DFT results

Calculations on paired Al_Hf and V_O at the 180° DW on (010) in o-HfO2 (Pca2_1) (defect complex of charge +1 at (0, 0, 0) and (0.25, -0.25, 0.25) in the paraelectric parent cell, 3-coordinated O site, one per 53 Å² of wall, tetragonal pattern unreversed, polar layers unshifted, oxygen staying within its cation tetrahedron as the wall advances) with PBEsol on r²SCAN+rVV10 geometries (remark: not checked against measurements; the defect partly reverses its neighbours; the wall slides freely from some places; only estimated from the clean wall's barrier; uncorrected for its images' field, which can attract the wall) yield a highest overall climb for the wall to pass the defect (easier direction) of 0.581 eV and a highest overall climb for the wall to pass the defect (harder direction) of 1.259 eV.